Relaxed structures from a DFT study of Co substituting for Ni at the coincidence interface of NiAl(110) with Si-terminated 3C-SiC(111)

They can include metastable forms and reference structures, such as a clean host or a free molecule. Learned potentials proposed many of the starting structures, and made any amorphous part.

A periodic cell (Al60C56CoNi59Si56, net moment 0.9 μB), relaxed in r2SCAN with the first 48 atoms held:
232
Lattice="0 8.0993 0 -14.3177 0 0 -0.8607 0.5559 22.5271" pbc="T T T"
Ni -14.124 4.299 0.047
Ni -2.781 4.528 0.047
Al -9.763 6.338 0.011
Al -7.002 6.496 0.005
Ni -11.021 0.296 0.065
Ni -5.818 0.423 0.099
Ni -11.247 4.211 0.06
Ni -5.642 4.622 0.052
Ni -8.423 0.362 0.175
Si -0.983 2.911 19.941
Si -4.018 3.498 19.939
Si -2.995 0.574 19.981
Si -6.059 1.154 20.046
Si -12.248 2.318 19.992
Si -7.07 4.089 19.998
Si -10.185 4.643 19.998
Si -13.252 5.197 19.985
Si -1.98 5.768 19.963
Si -5.034 6.35 19.972
Si -8.126 6.944 19.963
Si -11.228 7.547 19.997
Si -14.271 8.115 19.969
Si -9.154 1.729 20.083
C -5.705 2.917 20.533
C -12.92 6.954 20.512
C -13.958 1.771 20.632
C -2.678 2.324 20.575
C -11.867 4.051 20.627
C -14.94 4.632 20.563
C -3.672 5.217 20.558
C -6.752 5.821 20.614
C -9.829 6.373 20.64
C -1.64 7.537 20.566
C -7.776 0.564 20.729
C -10.888 1.192 20.685
C -8.787 3.513 20.653
C -4.682 8.102 20.661
Ni -14.864 0.825 22.399
Ni -3.714 1.017 22.411
Al -13.605 2.851 22.443
Al -10.721 2.905 22.385
Al -2.242 3.004 22.447
Ni -9.293 4.966 22.406
Al -13.447 6.874 22.447
Al -7.948 3.015 22.503
Al -5.167 3.062 22.468
Al -2.092 6.977 22.46
Al -5.022 7.127 22.519
Al -1.28 0.372 1.843
Al -12.693 0.325 1.91
Al -4.18 0.417 1.945
Ni -14.183 2.365 1.929
Ni -5.646 2.447 1.942
Ni -2.78 2.422 1.887
Ni -14.106 6.417 1.865
Ni -11.241 6.39 1.933
Ni -2.698 6.463 1.939
Ni -11.271 2.324 1.974
Ni -8.467 2.379 1.976
Al -12.703 4.371 1.981
Al -9.838 4.382 1.991
Al -7.046 4.437 1.997
Al -1.284 4.417 1.96
Al -4.181 4.457 1.993
Ni -8.42 6.452 2.032
Ni -5.6 6.5 2.027
Al -9.845 0.342 2.094
Al -7.036 0.396 2.111
Ni -2.706 0.348 3.906
Ni -14.17 0.383 3.892
Al -1.248 6.448 3.946
Ni -5.566 0.347 4.029
Ni -11.321 0.379 4.016
Al -12.743 2.379 3.979
Al -9.863 2.39 4.044
Al -4.158 2.393 3.998
Al -1.313 2.381 3.953
Ni -14.162 4.4 3.976
Ni -11.3 4.389 3.996
Ni -8.445 4.415 4.019
Ni -5.589 4.438 4.002
Ni -2.714 4.428 3.983
Al -12.727 6.435 3.98
Al -9.887 6.425 4.049
Al -4.133 6.448 3.995
Ni -8.444 0.361 4.11
Al -7.006 2.401 4.052
Al -7.021 6.435 4.064
Al -1.279 0.362 5.949
Al -12.777 0.364 5.995
Al -4.107 0.359 5.995
Ni -14.198 2.4 5.99
Ni -11.329 2.389 6.036
Ni -2.715 2.4 6.05
Al -12.742 4.421 6.014
Al -4.152 4.394 6.006
Al -1.279 4.408 5.975
Ni -14.172 6.423 6.022
Ni -5.558 6.425 6.038
Ni -2.684 6.417 5.991
Al -9.901 0.365 6.058
Al -6.977 0.36 6.066
Ni -8.431 2.362 6.097
Ni -5.551 2.364 6.098
Al -9.881 4.414 6.056
Al -7.009 4.395 6.061
Ni -11.335 6.452 6.076
Ni -8.454 6.451 6.09
Ni -5.498 0.304 8.038
Ni -2.674 0.291 7.989
Ni -14.212 0.411 8.008
Ni -11.357 0.416 8.028
Ni -8.426 0.362 8.037
Al -12.804 2.41 8.021
Ni -14.221 4.397 8.01
Ni -2.693 4.425 7.971
Al -4.09 6.404 8.023
Al -4.103 2.349 8.146
Al -9.902 2.401 8.088
Al -6.97 2.369 8.144
Al -1.337 2.377 8.077
Ni -11.356 4.418 8.076
Ni -8.448 4.402 8.108
Ni -5.535 4.386 8.079
Al -9.907 6.449 8.105
Al -6.981 6.417 8.07
Al -1.236 6.435 8.065
Al -12.776 6.463 8.102
Al -4.078 0.308 10.046
Al -12.784 0.401 10.017
Al -9.891 0.379 10.049
Al -1.298 0.366 10.041
Ni -11.493 2.408 10.038
Al -4.092 4.362 10.028
Al -1.33 4.376 10.035
Al -12.791 4.463 10.022
Ni -5.44 6.401 10.024
Al -6.967 0.322 10.053
Ni -8.529 2.307 10.108
Ni -14.273 2.453 10.07
Al -9.908 4.446 10.059
Al -7.004 4.432 10.058
Ni -2.615 6.346 10.059
Ni -8.392 6.523 10.062
Ni -11.331 6.588 10.167
Ni -5.532 2.265 10.274
Ni -14.145 6.505 10.307
Co -2.736 2.303 10.835
Si -12.198 2.293 12.321
Si -2.061 5.788 12.341
Si -5.125 6.338 12.333
Si -6.081 1.16 12.432
Si -9.134 1.733 12.381
Si -0.937 2.856 12.371
Si -13.294 5.234 12.43
Si -8.165 6.887 12.376
Si -11.203 7.438 12.414
Si -14.265 7.999 12.423
Si -3.022 0.543 12.473
Si -4.094 3.433 12.481
Si -7.147 4.023 12.495
Si -10.202 4.622 12.491
C -7.789 0.55 13.04
C -10.848 1.122 13.015
C -13.909 1.686 13.004
C -2.674 2.302 13.039
C -0.676 4.615 13.02
C -3.744 5.195 13.03
C -4.733 8.073 13.044
C -5.773 2.876 13.121
C -8.839 3.449 13.114
C -11.921 4.035 13.05
C -6.79 5.775 13.083
C -9.839 6.347 13.122
C -12.895 6.923 13.125
C -1.666 7.494 13.067
Si -7.796 0.561 14.947
Si -10.859 1.139 14.931
Si -13.926 1.712 14.92
Si -2.684 2.303 14.948
Si -0.656 4.614 14.924
Si -3.725 5.196 14.932
Si -4.734 8.078 14.945
Si -5.766 2.876 15.001
Si -8.829 3.452 14.993
Si -11.902 4.034 14.951
Si -6.782 5.777 14.961
Si -9.839 6.353 14.986
Si -12.902 6.925 14.987
Si -1.663 7.499 14.954
C -1.318 1.15 15.546
C -13.604 3.457 15.549
C -2.351 4.046 15.544
C -12.559 0.576 15.574
C -4.384 1.721 15.572
C -7.463 2.297 15.614
C -10.533 2.878 15.592
C -5.414 4.627 15.583
C -8.475 5.2 15.603
C -11.539 5.771 15.599
C -14.613 6.35 15.569
C -3.366 6.932 15.562
C -6.43 7.518 15.58
C -9.495 8.103 15.591
Si -1.322 1.156 17.443
Si -13.597 3.47 17.447
Si -2.342 4.055 17.437
Si -12.568 0.58 17.465
Si -4.386 1.728 17.472
Si -7.453 2.305 17.512
Si -10.524 2.885 17.495
Si -5.406 4.63 17.467
Si -8.47 5.199 17.482
Si -11.542 5.775 17.483
Si -14.609 6.357 17.462
Si -3.359 6.94 17.456
Si -6.424 7.525 17.47
Si -9.497 8.11 17.483
C -3.019 0.582 18.081
C -6.086 1.149 18.126
C -12.233 2.318 18.102
C -0.98 2.898 18.053
C -4.032 3.478 18.052
C -7.104 4.058 18.103
C -10.169 4.628 18.11
C -13.24 5.199 18.078
C -1.991 5.792 18.062
C -5.059 6.378 18.083
C -8.129 6.955 18.093
C -11.191 7.531 18.103
C -14.273 8.117 18.07
C -9.156 1.738 18.161

A periodic cell (Al60C56CoNi59Si56, net moment 1.6 μB), relaxed in r2SCAN with the first 48 atoms held:
232
Lattice="0 8.0993 0 -14.3177 0 0 -0.8607 0.5559 22.5271" pbc="T T T"
Ni -14.124 4.299 0.047
Ni -2.781 4.528 0.047
Al -9.763 6.338 0.011
Al -7.002 6.496 0.005
Ni -11.021 0.296 0.065
Ni -5.818 0.423 0.099
Ni -11.247 4.211 0.06
Ni -5.642 4.622 0.052
Ni -8.423 0.362 0.175
Si -0.983 2.911 19.941
Si -4.018 3.498 19.939
Si -2.995 0.574 19.981
Si -6.059 1.154 20.046
Si -12.248 2.318 19.992
Si -7.07 4.089 19.998
Si -10.185 4.643 19.998
Si -13.252 5.197 19.985
Si -1.98 5.768 19.963
Si -5.034 6.35 19.972
Si -8.126 6.944 19.963
Si -11.228 7.547 19.997
Si -14.271 8.115 19.969
Si -9.154 1.729 20.083
C -5.705 2.917 20.533
C -12.92 6.954 20.512
C -13.958 1.771 20.632
C -2.678 2.324 20.575
C -11.867 4.051 20.627
C -14.94 4.632 20.563
C -3.672 5.217 20.558
C -6.752 5.821 20.614
C -9.829 6.373 20.64
C -1.64 7.537 20.566
C -7.776 0.564 20.729
C -10.888 1.192 20.685
C -8.787 3.513 20.653
C -4.682 8.102 20.661
Ni -14.864 0.825 22.399
Ni -3.714 1.017 22.411
Al -13.605 2.851 22.443
Al -10.721 2.905 22.385
Al -2.242 3.004 22.447
Ni -9.293 4.966 22.406
Al -13.447 6.874 22.447
Al -7.948 3.015 22.503
Al -5.167 3.062 22.468
Al -2.092 6.977 22.46
Al -5.022 7.127 22.519
Al -1.282 0.37 1.842
Al -12.691 0.323 1.908
Al -4.179 0.415 1.946
Ni -14.182 2.361 1.926
Ni -5.645 2.444 1.941
Ni -2.778 2.421 1.887
Ni -14.106 6.42 1.863
Ni -11.241 6.388 1.931
Ni -2.697 6.462 1.937
Ni -11.271 2.322 1.974
Ni -8.467 2.377 1.976
Al -12.706 4.369 1.983
Al -9.838 4.379 1.99
Al -7.045 4.435 1.996
Al -1.28 4.415 1.963
Al -4.18 4.455 1.992
Ni -8.42 6.45 2.031
Ni -5.599 6.497 2.026
Al -9.845 0.339 2.094
Al -7.036 0.393 2.11
Ni -2.702 0.34 3.908
Ni -14.169 0.373 3.883
Al -1.247 6.439 3.944
Ni -5.568 0.342 4.026
Ni -11.321 0.374 4.018
Al -12.743 2.373 3.978
Al -9.862 2.384 4.042
Al -4.155 2.386 3.996
Al -1.311 2.375 3.953
Ni -14.159 4.394 3.993
Ni -11.296 4.384 3.997
Ni -8.443 4.408 4.016
Ni -5.59 4.431 3.999
Ni -2.715 4.423 3.986
Al -12.725 6.428 3.977
Al -9.884 6.419 4.046
Al -4.133 6.443 3.993
Ni -8.441 0.355 4.11
Al -7.005 2.395 4.051
Al -7.019 6.429 4.063
Al -1.271 0.351 5.947
Al -12.774 0.355 5.997
Al -4.108 0.351 5.987
Ni -14.194 2.383 5.995
Ni -11.324 2.381 6.031
Al -12.737 4.41 6.016
Al -4.155 4.386 6.003
Al -1.275 4.398 5.974
Ni -14.166 6.418 6.022
Ni -5.558 6.418 6.039
Ni -2.687 6.404 5.992
Al -9.899 0.357 6.055
Al -6.976 0.353 6.07
Ni -8.431 2.354 6.093
Ni -5.55 2.355 6.093
Ni -2.717 2.392 6.054
Al -9.877 4.406 6.055
Al -7.008 4.387 6.06
Ni -11.327 6.439 6.069
Ni -8.454 6.444 6.088
Ni -5.479 0.299 8.038
Ni -2.674 0.268 7.966
Co -14.203 0.382 8.018
Ni -11.352 0.408 8.026
Ni -8.44 0.357 8.038
Al -12.802 2.396 8.023
Ni -14.215 4.386 8.01
Ni -2.688 4.422 7.961
Al -4.092 6.391 8.022
Al -4.096 2.341 8.145
Al -9.9 2.395 8.084
Al -6.969 2.358 8.14
Al -1.331 2.361 8.068
Ni -11.355 4.408 8.075
Ni -8.445 4.394 8.108
Ni -5.538 4.376 8.076
Al -9.904 6.439 8.104
Al -6.982 6.414 8.069
Al -1.233 6.423 8.058
Al -12.765 6.455 8.097
Al -6.963 0.319 10.048
Al -4.07 0.29 10.039
Al -12.773 0.405 10.016
Al -1.304 0.358 10.028
Ni -11.481 2.41 10.042
Al -4.098 4.36 10.021
Al -1.322 4.374 10.023
Al -12.79 4.451 10.021
Ni -5.446 6.395 10.023
Al -9.888 0.373 10.051
Ni -8.534 2.301 10.104
Ni -14.288 2.441 10.066
Al -9.904 4.441 10.058
Al -7.002 4.421 10.059
Ni -2.613 6.329 10.062
Ni -8.391 6.519 10.064
Ni -11.326 6.58 10.175
Ni -5.515 2.256 10.255
Ni -14.128 6.514 10.266
Ni -2.752 2.294 10.85
Si -12.198 2.293 12.319
Si -2.065 5.788 12.339
Si -5.129 6.339 12.332
Si -6.085 1.162 12.428
Si -9.137 1.735 12.38
Si -0.936 2.86 12.373
Si -13.296 5.24 12.428
Si -8.167 6.889 12.376
Si -11.204 7.441 12.415
Si -14.268 8.004 12.422
Si -3.026 0.542 12.484
Si -4.099 3.434 12.488
Si -7.151 4.026 12.495
Si -10.204 4.626 12.49
C -7.792 0.553 13.04
C -10.85 1.124 13.017
C -13.909 1.687 13.004
C -2.675 2.304 13.05
C -11.924 4.038 13.047
C -0.678 4.619 13.018
C -3.746 5.196 13.031
C -4.737 8.074 13.045
C -5.778 2.877 13.121
C -8.843 3.452 13.114
C -6.793 5.777 13.084
C -9.84 6.349 13.124
C -12.898 6.927 13.123
C -1.666 7.494 13.067
Si -7.798 0.563 14.947
Si -10.861 1.14 14.931
Si -13.927 1.713 14.921
Si -11.904 4.036 14.95
Si -0.657 4.616 14.924
Si -3.727 5.197 14.933
Si -4.737 8.079 14.946
Si -2.685 2.304 14.957
Si -5.768 2.877 15.001
Si -8.832 3.454 14.992
Si -6.783 5.778 14.961
Si -9.84 6.355 14.986
Si -12.904 6.926 14.986
Si -1.664 7.5 14.955
C -1.318 1.15 15.549
C -13.605 3.459 15.549
C -2.351 4.049 15.546
C -12.561 0.577 15.574
C -4.387 1.722 15.574
C -7.465 2.298 15.614
C -10.535 2.879 15.592
C -5.416 4.628 15.583
C -8.476 5.201 15.604
C -11.541 5.772 15.598
C -14.614 6.351 15.569
C -3.368 6.934 15.562
C -6.432 7.519 15.58
C -9.496 8.104 15.591
Si -1.322 1.156 17.445
Si -13.598 3.471 17.447
Si -2.342 4.056 17.438
Si -12.569 0.58 17.466
Si -4.387 1.728 17.473
Si -7.454 2.305 17.512
Si -10.525 2.886 17.494
Si -5.406 4.631 17.468
Si -8.471 5.2 17.483
Si -11.543 5.776 17.483
Si -14.609 6.358 17.462
Si -3.359 6.941 17.456
Si -6.425 7.526 17.471
Si -9.498 8.111 17.483
C -3.02 0.583 18.081
C -6.087 1.15 18.127
C -12.234 2.319 18.102
C -0.981 2.898 18.054
C -4.033 3.479 18.052
C -7.105 4.059 18.103
C -10.17 4.629 18.11
C -13.241 5.2 18.078
C -1.991 5.794 18.062
C -5.06 6.379 18.083
C -8.129 6.955 18.093
C -11.191 7.531 18.103
C -14.273 8.117 18.07
C -9.157 1.738 18.161

A periodic cell (Al60C56CoNi59Si56, net moment 1.6 μB), relaxed in r2SCAN with the first 48 atoms held:
232
Lattice="0 8.0993 0 -14.3177 0 0 -0.8607 0.5559 22.5271" pbc="T T T"
Ni -14.124 4.299 0.047
Ni -2.781 4.528 0.047
Al -9.763 6.338 0.011
Al -7.002 6.496 0.005
Ni -11.021 0.296 0.065
Ni -5.818 0.423 0.099
Ni -11.247 4.211 0.06
Ni -5.642 4.622 0.052
Ni -8.423 0.362 0.175
Si -0.983 2.911 19.941
Si -4.018 3.498 19.939
Si -2.995 0.574 19.981
Si -6.059 1.154 20.046
Si -12.248 2.318 19.992
Si -7.07 4.089 19.998
Si -10.185 4.643 19.998
Si -13.252 5.197 19.985
Si -1.98 5.768 19.963
Si -5.034 6.35 19.972
Si -8.126 6.944 19.963
Si -11.228 7.547 19.997
Si -14.271 8.115 19.969
Si -9.154 1.729 20.083
C -5.705 2.917 20.533
C -12.92 6.954 20.512
C -13.958 1.771 20.632
C -2.678 2.324 20.575
C -11.867 4.051 20.627
C -14.94 4.632 20.563
C -3.672 5.217 20.558
C -6.752 5.821 20.614
C -9.829 6.373 20.64
C -1.64 7.537 20.566
C -7.776 0.564 20.729
C -10.888 1.192 20.685
C -8.787 3.513 20.653
C -4.682 8.102 20.661
Ni -14.864 0.825 22.399
Ni -3.714 1.017 22.411
Al -13.605 2.851 22.443
Al -10.721 2.905 22.385
Al -2.242 3.004 22.447
Ni -9.293 4.966 22.406
Al -13.447 6.874 22.447
Al -7.948 3.015 22.503
Al -5.167 3.062 22.468
Al -2.092 6.977 22.46
Al -5.022 7.127 22.519
Al -1.281 0.369 1.842
Al -12.693 0.321 1.908
Al -4.183 0.415 1.947
Ni -14.183 2.362 1.926
Ni -5.647 2.448 1.936
Ni -2.781 2.419 1.885
Ni -14.107 6.414 1.866
Ni -11.241 6.388 1.932
Ni -2.699 6.462 1.937
Ni -11.271 2.321 1.973
Ni -8.467 2.377 1.974
Al -12.703 4.368 1.98
Al -9.838 4.379 1.991
Al -7.047 4.435 1.994
Al -1.286 4.414 1.96
Al -4.179 4.455 1.991
Ni -8.42 6.45 2.032
Ni -5.6 6.499 2.029
Al -9.845 0.338 2.093
Al -7.034 0.393 2.113
Ni -2.703 0.34 3.904
Ni -14.169 0.374 3.887
Al -1.313 2.373 3.949
Al -1.248 6.439 3.944
Ni -5.571 0.34 4.048
Ni -11.322 0.37 4.014
Al -12.743 2.371 3.977
Al -9.865 2.381 4.041
Al -7.009 2.391 4.046
Al -4.156 2.383 3.992
Ni -14.161 4.391 3.972
Ni -11.301 4.381 3.996
Ni -8.444 4.405 4.018
Ni -5.591 4.425 3.992
Ni -2.717 4.422 3.987
Al -12.728 6.426 3.98
Al -9.888 6.415 4.048
Al -4.133 6.44 3.995
Ni -8.448 0.352 4.112
Al -7.022 6.426 4.064
Al -1.274 0.348 5.942
Al -4.106 0.341 5.991
Al -12.777 0.351 5.994
Ni -14.196 2.387 5.986
Ni -11.329 2.376 6.033
Ni -2.712 2.382 6.047
Al -12.741 4.409 6.015
Al -4.158 4.379 6.003
Al -1.278 4.394 5.968
Ni -14.171 6.408 6.024
Ni -5.562 6.406 6.045
Ni -2.683 6.403 5.995
Al -6.982 0.343 6.07
Al -9.905 0.351 6.059
Ni -8.439 2.345 6.088
Ni -5.552 2.343 6.081
Al -9.882 4.402 6.054
Al -7.01 4.379 6.058
Ni -11.334 6.438 6.077
Ni -8.46 6.44 6.09
Ni -8.426 0.349 8.039
Ni -5.494 0.294 8.042
Ni -2.676 0.257 7.967
Ni -14.213 0.4 8.007
Ni -11.36 0.405 8.028
Al -12.805 2.402 8.021
Ni -14.235 4.381 8
Ni -2.698 4.416 7.96
Al -4.101 6.38 8.025
Al -4.099 2.335 8.134
Al -9.903 2.387 8.083
Al -6.976 2.352 8.135
Al -1.339 2.361 8.07
Ni -11.342 4.405 8.078
Ni -8.438 4.386 8.104
Co -5.544 4.351 8.066
Al -12.774 6.447 8.101
Al -9.907 6.437 8.107
Al -6.978 6.398 8.074
Al -1.233 6.42 8.064
Al -4.072 0.29 10.041
Al -1.301 0.349 10.029
Al -12.785 0.392 10.015
Al -9.896 0.366 10.05
Ni -11.491 2.398 10.037
Al -12.796 4.447 10.016
Al -4.099 4.358 10.017
Al -1.323 4.374 10.022
Ni -5.446 6.394 10.028
Al -6.964 0.313 10.054
Ni -8.541 2.29 10.104
Ni -14.293 2.44 10.071
Al -9.905 4.432 10.059
Al -6.998 4.415 10.059
Ni -2.612 6.334 10.064
Ni -8.392 6.516 10.067
Ni -5.525 2.263 10.225
Ni -11.331 6.574 10.171
Ni -14.138 6.493 10.31
Ni -2.737 2.293 10.851
Si -12.196 2.293 12.319
Si -2.06 5.789 12.34
Si -5.127 6.343 12.332
Si -6.081 1.168 12.427
Si -9.135 1.736 12.379
Si -0.934 2.859 12.376
Si -13.295 5.237 12.427
Si -8.164 6.889 12.378
Si -11.202 7.44 12.415
Si -14.264 8.001 12.421
Si -3.024 0.543 12.485
Si -4.094 3.437 12.487
Si -7.15 4.029 12.495
Si -10.203 4.626 12.491
C -7.788 0.555 13.037
C -10.847 1.124 13.016
C -13.907 1.686 13.004
C -11.922 4.037 13.048
C -0.676 4.618 13.021
C -3.744 5.199 13.031
C -4.736 8.078 13.046
C -2.673 2.304 13.05
C -5.775 2.881 13.12
C -8.84 3.452 13.115
C -6.79 5.779 13.086
C -9.838 6.349 13.124
C -12.895 6.925 13.124
C -1.664 7.495 13.068
Si -7.796 0.564 14.946
Si -10.859 1.14 14.931
Si -13.925 1.713 14.921
Si -11.902 4.035 14.95
Si -0.656 4.615 14.925
Si -3.725 5.198 14.933
Si -4.735 8.081 14.946
Si -2.684 2.305 14.957
Si -5.766 2.879 15
Si -8.83 3.455 14.992
Si -6.782 5.779 14.962
Si -9.838 6.355 14.986
Si -12.902 6.926 14.986
Si -1.662 7.5 14.955
C -1.317 1.151 15.549
C -13.604 3.458 15.55
C -2.35 4.049 15.547
C -12.559 0.577 15.574
C -4.386 1.724 15.575
C -7.463 2.299 15.613
C -10.534 2.879 15.592
C -5.414 4.629 15.583
C -8.475 5.202 15.604
C -11.539 5.772 15.598
C -14.612 6.351 15.57
C -3.366 6.935 15.562
C -6.43 7.521 15.581
C -9.494 8.105 15.59
Si -1.322 1.156 17.445
Si -13.597 3.471 17.448
Si -2.342 4.056 17.439
Si -12.568 0.58 17.465
Si -4.387 1.729 17.474
Si -7.453 2.306 17.512
Si -10.524 2.886 17.494
Si -5.405 4.631 17.468
Si -8.471 5.2 17.483
Si -11.542 5.776 17.483
Si -14.608 6.358 17.462
Si -3.359 6.941 17.457
Si -6.424 7.527 17.471
Si -9.497 8.111 17.483
C -3.019 0.583 18.081
C -6.087 1.15 18.127
C -12.233 2.319 18.102
C -0.98 2.899 18.054
C -4.032 3.479 18.052
C -7.104 4.059 18.103
C -10.169 4.629 18.11
C -13.24 5.2 18.078
C -1.991 5.794 18.062
C -5.059 6.38 18.083
C -8.129 6.956 18.093
C -11.19 7.531 18.103
C -14.272 8.117 18.07
C -9.156 1.739 18.161

A periodic cell (Al60C56CoNi59Si56, net moment 1.7 μB), relaxed in r2SCAN with the first 48 atoms held:
232
Lattice="0 8.0993 0 -14.3177 0 0 -0.8607 0.5559 22.5271" pbc="T T T"
Ni -14.124 4.299 0.047
Ni -2.781 4.528 0.047
Al -9.763 6.338 0.011
Al -7.002 6.496 0.005
Ni -11.021 0.296 0.065
Ni -5.818 0.423 0.099
Ni -11.247 4.211 0.06
Ni -5.642 4.622 0.052
Ni -8.423 0.362 0.175
Si -0.983 2.911 19.941
Si -4.018 3.498 19.939
Si -2.995 0.574 19.981
Si -6.059 1.154 20.046
Si -12.248 2.318 19.992
Si -7.07 4.089 19.998
Si -10.185 4.643 19.998
Si -13.252 5.197 19.985
Si -1.98 5.768 19.963
Si -5.034 6.35 19.972
Si -8.126 6.944 19.963
Si -11.228 7.547 19.997
Si -14.271 8.115 19.969
Si -9.154 1.729 20.083
C -5.705 2.917 20.533
C -12.92 6.954 20.512
C -13.958 1.771 20.632
C -2.678 2.324 20.575
C -11.867 4.051 20.627
C -14.94 4.632 20.563
C -3.672 5.217 20.558
C -6.752 5.821 20.614
C -9.829 6.373 20.64
C -1.64 7.537 20.566
C -7.776 0.564 20.729
C -10.888 1.192 20.685
C -8.787 3.513 20.653
C -4.682 8.102 20.661
Ni -14.864 0.825 22.399
Ni -3.714 1.017 22.411
Al -13.605 2.851 22.443
Al -10.721 2.905 22.385
Al -2.242 3.004 22.447
Ni -9.293 4.966 22.406
Al -13.447 6.874 22.447
Al -7.948 3.015 22.503
Al -5.167 3.062 22.468
Al -2.092 6.977 22.46
Al -5.022 7.127 22.519
Al -1.28 0.371 1.843
Al -12.693 0.324 1.908
Al -4.18 0.417 1.944
Ni -14.183 2.365 1.927
Ni -5.646 2.446 1.94
Ni -2.78 2.421 1.886
Ni -14.107 6.416 1.865
Ni -11.24 6.39 1.932
Ni -2.698 6.463 1.936
Ni -11.27 2.323 1.972
Ni -8.466 2.382 1.972
Al -12.703 4.371 1.979
Al -9.838 4.381 1.988
Al -7.044 4.437 1.994
Al -1.285 4.417 1.96
Al -4.18 4.457 1.993
Ni -8.421 6.45 2.03
Ni -5.599 6.499 2.026
Al -9.842 0.342 2.096
Al -7.039 0.394 2.113
Ni -2.705 0.346 3.904
Ni -14.17 0.381 3.888
Al -1.247 6.446 3.946
Ni -5.563 0.347 4.026
Ni -11.323 0.377 4.016
Al -12.743 2.377 3.975
Al -9.863 2.386 4.039
Al -7.005 2.398 4.048
Al -4.155 2.392 3.997
Al -1.314 2.38 3.953
Ni -14.161 4.397 3.972
Ni -11.298 4.387 3.995
Ni -8.444 4.413 4.009
Ni -5.591 4.435 4
Ni -2.713 4.429 3.986
Al -12.728 6.433 3.978
Al -9.887 6.424 4.046
Al -4.132 6.446 3.993
Ni -8.442 0.358 4.131
Al -7.018 6.435 4.061
Al -1.274 0.359 5.942
Al -12.777 0.361 5.995
Al -4.107 0.358 5.99
Ni -14.193 2.398 5.987
Ni -11.331 2.383 6.029
Al -12.738 4.419 6.009
Al -4.155 4.393 6.002
Al -1.275 4.406 5.974
Ni -14.168 6.419 6.023
Ni -5.556 6.428 6.038
Ni -2.684 6.413 5.996
Al -9.903 0.362 6.061
Al -6.974 0.359 6.069
Ni -8.432 2.362 6.091
Ni -5.549 2.361 6.091
Ni -2.716 2.399 6.057
Al -9.88 4.411 6.051
Al -7.009 4.393 6.055
Ni -8.453 6.446 6.086
Ni -11.336 6.452 6.072
Ni -5.499 0.308 8.043
Ni -2.67 0.271 7.966
Ni -14.212 0.413 8.006
Ni -11.351 0.414 8.03
Ni -8.425 0.363 8.042
Al -12.798 2.407 8.02
Ni -14.199 4.394 8.001
Ni -2.705 4.43 7.961
Al -4.095 6.402 8.023
Al -4.098 2.346 8.144
Al -9.9 2.4 8.085
Al -6.975 2.369 8.143
Al -1.336 2.379 8.07
Ni -11.342 4.418 8.073
Co -8.448 4.401 8.085
Ni -5.551 4.382 8.073
Al -9.902 6.446 8.105
Al -6.985 6.415 8.07
Al -1.23 6.427 8.063
Al -12.772 6.463 8.101
Al -4.067 0.296 10.036
Al -12.784 0.401 10.015
Al -1.298 0.356 10.027
Ni -11.49 2.404 10.041
Al -4.098 4.367 10.021
Al -1.319 4.382 10.017
Al -12.789 4.457 10.021
Ni -5.447 6.402 10.025
Al -6.967 0.325 10.059
Al -9.887 0.378 10.054
Ni -8.535 2.315 10.104
Ni -14.287 2.449 10.068
Al -9.901 4.445 10.056
Al -7.01 4.426 10.056
Ni -2.612 6.338 10.061
Ni -8.39 6.517 10.063
Ni -11.331 6.589 10.172
Ni -5.511 2.26 10.26
Ni -14.134 6.502 10.312
Ni -2.74 2.297 10.846
Si -12.197 2.292 12.321
Si -2.062 5.787 12.339
Si -5.127 6.338 12.333
Si -6.084 1.16 12.431
Si -9.135 1.734 12.38
Si -0.935 2.858 12.374
Si -13.296 5.236 12.429
Si -8.166 6.889 12.375
Si -11.203 7.439 12.416
Si -14.266 8 12.421
Si -3.024 0.54 12.483
Si -4.097 3.433 12.486
Si -7.149 4.024 12.495
Si -10.205 4.625 12.492
C -7.791 0.552 13.041
C -10.849 1.123 13.017
C -13.909 1.685 13.003
C -2.675 2.302 13.049
C -11.923 4.036 13.05
C -0.678 4.617 13.021
C -3.745 5.195 13.03
C -4.736 8.073 13.045
C -5.777 2.876 13.122
C -8.841 3.452 13.113
C -6.791 5.775 13.084
C -9.839 6.348 13.124
C -12.896 6.924 13.126
C -1.665 7.493 13.068
Si -7.798 0.562 14.947
Si -10.86 1.139 14.932
Si -13.926 1.712 14.921
Si -0.657 4.614 14.925
Si -3.726 5.196 14.933
Si -4.735 8.078 14.946
Si -2.685 2.303 14.956
Si -5.767 2.876 15.002
Si -8.831 3.454 14.992
Si -11.903 4.034 14.95
Si -6.782 5.777 14.961
Si -9.839 6.354 14.987
Si -12.903 6.925 14.987
Si -1.663 7.499 14.955
C -1.318 1.15 15.549
C -13.605 3.457 15.55
C -2.351 4.047 15.547
C -12.56 0.576 15.574
C -4.386 1.721 15.574
C -7.464 2.297 15.614
C -10.534 2.878 15.592
C -5.415 4.627 15.583
C -8.475 5.2 15.604
C -11.54 5.771 15.599
C -14.613 6.35 15.57
C -3.367 6.933 15.562
C -6.431 7.518 15.58
C -9.495 8.103 15.591
Si -1.322 1.156 17.445
Si -13.597 3.47 17.447
Si -2.342 4.055 17.439
Si -12.568 0.58 17.466
Si -4.387 1.728 17.473
Si -7.454 2.305 17.512
Si -10.524 2.885 17.495
Si -5.406 4.63 17.468
Si -8.471 5.199 17.483
Si -11.543 5.775 17.483
Si -14.609 6.358 17.463
Si -3.359 6.94 17.457
Si -6.424 7.525 17.471
Si -9.498 8.11 17.483
C -3.019 0.582 18.081
C -6.087 1.149 18.127
C -12.234 2.319 18.102
C -0.98 2.898 18.054
C -4.033 3.478 18.052
C -7.105 4.058 18.103
C -10.169 4.628 18.11
C -13.24 5.199 18.078
C -1.991 5.793 18.063
C -5.059 6.379 18.083
C -8.129 6.955 18.093
C -11.191 7.531 18.103
C -14.273 8.117 18.07
C -9.156 1.738 18.161
